First-principles data

MgBe2S3 [Cc] by Boltzmann equation in r2SCAN => Wigner coherence term as a fraction of the total lattice thermal conductivity at room temperature (r2SCAN, Boltzmann transport) 1.26 %, κL anisotropy (max/min) at room temperature from the r²SCAN phonon BTE 1.03, lattice thermal conductivity along the least conductive direction at room temperature (r2SCAN) 22.0 W/m·K, mean phonon Γ/ω at room temperature (r2SCAN BTE) 0.65 %, average κL at room temperature (BTE, r2SCAN) 22.29 W/m·K